Simulation summary

* TiWAl glass (atomic ratio Ti:W:Al = 56:24:20): r2SCAN meta-GGA (remark: a learned potential made the glass) density 7.642 g/cm³, mean coordination 12.4, mean bond length 2.869 Å, formation energy 0.00988 eV/atom
* B29.8Ca12.8O57.4 glass: r2SCAN+rVV10 (remark: a learned potential made the glass) density 2.534 g/cm³, Young's modulus 61.9 GPa, mean coordination of the cations 4.24, mean bond length 1.876 Å, formation energy -2.82 eV/atom
* amorphous Ge15As10Te46Se29: r2SCAN with HSE06's shift (remark: a learned potential made the glass) refractive index at 1550 nm 3.525
* Al25Si7.3La6.2O61.5 glass: r2SCAN+rVV10 (remark: a learned potential made the glass) density 3.720 g/cm³, Young's modulus 115 GPa, mean coordination of the cations 4.85, mean bond length 1.947 Å, formation energy -3.28 eV/atom
* InGeTe glass (atomic ratio In:Ge:Te = 15:23:62): r2SCAN with HSE06's shift (remark: a learned potential made the glass) refractive index at 1550 nm 4.185
* GaGeSe glass (atomic ratio Ga:Ge:Se = 23:28:49): r2SCAN with HSE06's shift (remark: a learned potential made the glass; this method failed a lab check: Tauc gap, between like materials) computed Tauc gap 0.892 eV
* In31.8W3.7Zr1.9O62.6 glass: r2SCAN meta-GGA (remark: a learned potential made the glass) static dielectric constant 18.7
* amorphous Hf87Al13 oxynitride with 35% N: r2SCAN meta-GGA (remark: a learned potential made the glass) static dielectric constant 21.7